Simulation summary

| Compound | Symmetry | Functional | Result |
|---|---|---|---|
| rhombohedral Bi2SrTe4 | R-3m | HSE06 | computed minimum direct energy gap 1.12 eV |
| ScZrP2 | R-3m | r2SCAN | atomic volume 18.6 Å³ per atom |
| CsCu2NbSe4 | Ama2 | HSE06 | computed bandgap 2.38 eV |
| O2H5I | Cm | r2SCAN+rVV10 | net magnetization 0.00 μ_B/atom |